First-principles data

Substitutional antimony on the gallium site in gallium phosphide was studied in HSE06, where its nearest-neighbor Sb-P distance (charge state -1) equals 2.55 Å and its off-center displacement of Sb (charge state -1) equals 0.81 Å.